## monoclinic hafnium dioxide, W–Si complex (W_Hf–Si_Hf), charge-state-specific ground-state geometry
r2SCAN meta-GGA results
remark: not checked against measurements
transition level ε(2+/+) measured from the VBM: 2.56 eV
pressure coefficient of the (+2/+1) transition level relative to the valence band maximum: 14 meV/GPa
pressure coefficient of the (+2/+1) transition level relative to the conduction band, as depth below the CBM: -9 meV/GPa

## HfSiO4 (I41/amd), Pd on Si's site
r²SCAN with HSE06 band edges results
remark: less sure for a partly filled d or f shell; the host's gap may be too narrow
transition level ε(2-/3-) measured from the VBM: 5.10 eV
transition level ε(2-/3-) measured down from the CBM: 2.14 eV

## rhombohedral lanthanum aluminum oxide (R-3c), vacancy–Ca complex (V_O–Ca_La), charge-state-specific ground-state geometry
DD-r²SCAN results
remark: the pair may not be bound; its two charges lie on unlike sites or axes; not checked against measurements
transition level ε(0/-) measured from the VBM: 4.70 eV

## InAl3As4 (P-43m), Mg-for-In substitution (Mg_In), ordered phase of the alloy
HSE06 + a hydrogenic model with r²SCAN's band mass results
remark: not checked against measurements
transition level ε(0/-) measured from the VBM: 0.09 eV
transition level ε(0/-) measured down from the CBM: 2.07 eV

## monoclinic gallia, Ca–Be complex (Ca_Ga–Be_Ga), charge-state-specific ground-state geometry
DD-r²SCAN results
remark: the pair may not be bound; its two charges lie on unlike sites or axes; not checked against measurements
transition level ε(-/2-) measured from the VBM: 2.67 eV
pressure coefficient of the (-1/-2) transition level relative to the valence band maximum: 6 meV/GPa
pressure coefficient of the (-1/-2) transition level relative to the conduction band, as depth below the CBM: 39 meV/GPa

## carbon (C) (Fd-3m), C–Si complex (C_i–Si_C), charge-state-specific ground-state geometry
DD-r²SCAN results
transition level ε(0/2-) measured from the VBM: 4.07 eV
pressure coefficient of the (0/-2) transition level relative to the valence band maximum: 0 meV/GPa
pressure coefficient of the (0/-2) transition level relative to the conduction band, as depth below the CBM: 5 meV/GPa

## IGZO (InGaZnO4) (P2/m), F–Mg complex (F_i–Mg_Zn), cation-ordered cell, M = 1 μB at charge 0, M = 0 μB at charge -1
r2SCAN meta-GGA results
remark: the same atoms are lower as another defect; this method missed its lab check
transition level ε(0/-) measured from the VBM: 0.17 eV
transition level ε(0/-) measured down from the CBM: 1.62 eV

## YAl3N4 (Cm), Re-for-Y substitution (Re_Y), ordered phase of the alloy
HSE06 hybrid DFT results
remark: spin-orbit coupling matters here, and is left out; less sure for a partly filled d or f shell; a charge may not be stable; the carriers may be the host's own; the host's gap may be too narrow
transition level ε(4+/3+) measured from the VBM: 0.24 eV
transition level ε(4+/3+) measured down from the CBM: 3.49 eV